- Ru2CoNiSi8 [Cm]: revTPSS density of states within about 0.4 eV of the Fermi level 0.286 states/eV per atom
- Ti2Pt2SSe7 [P3m1]: PW91 density of states within about 0.4 eV of the Fermi level 0.295 states/eV per atom
- TiVO4 [P-421m], +1% biaxial strain in the (001) plane: PBEsol density of states within about 0.4 eV of the Fermi level 0.397 states/eV per atom, spin polarisation near the Fermi level 79.97 %, largest spin moment on one atom 0.920 μB, energy relative to the unstrained cell 2.186 meV/atom, mean in-plane stress, positive in tension 3.807 GPa
- NbMo3S7Se [P3m1], (0001)-plane biaxial strain: +1%, cell clamped out of plane: PBE+D3(BJ) (remark: doubtful) density of states within about 0.4 eV of the Fermi level 0.191 states/eV per atom